## [Cd(C$_{3}$H$_{4}$N$_{2}$)$_{2}$(H$_{2}$O)$_{4}$]2+ cation in aqueous media, octahedral, singlet, ligand bound by 2 ring N, protonated at ring N ×2; ligand, in any protonation state: imidazole
ωB97M-V/SMD//B3LYP-D4 with no outer waters results
IAO net charge q(Cd): 1.56 e
mean intrinsic atomic orbital charge per imidazole ligand: 0.11 e
⟨q$_{IAO}$⟩ of the H₂O ligands: 0.05 e
IAO charge on the most positive H: 0.429 e